Calculated properties

1. Li2Pb2O3 (I213): hybrid DFT (HSE06) volume 16 Å³ per atom
2. Pd2Pb4Bi5 (I4/mmm): optB86b-vdW density 11.44 g/cm³, energy above competing phases 28 meV/atom, states at Fermi level 0.45 per eV per atom